## oxidative addition reaction Ru(CH2CHCHCH2)(CO)2 + SiH2Cl2 → Ru(CH2CHCHCH2)(SiH2Cl)Cl(CO)2 in the gas phase
ωB97M-V//ωB97X-D3(BJ) results
remark: this method missed its lab check on transition metals' reaction enthalpies
ΔG_rxn (100 °C, 1 bar): 1.3 kJ/mol
ΔG_rxn (200 °C, 1 bar): 19.0 kJ/mol
ΔG_rxn (300 °C, 1 bar): 36.5 kJ/mol
ΔG_rxn (400 °C, 1 bar): 53.8 kJ/mol

## gas-phase ligand exchange MeCpPtMe3 + BCl3 → MeCpPtMe2Cl + BCl2CH3
ωB97M-V//ωB97X-D3(BJ) results
remark: not checked against measurements
ΔG_rxn (100 °C, 1 bar): -19.4 kJ/mol
ΔG_rxn (200 °C, 1 bar): -20.6 kJ/mol
ΔG_rxn (300 °C, 1 bar): -21.8 kJ/mol
ΔG_rxn (400 °C, 1 bar): -23.0 kJ/mol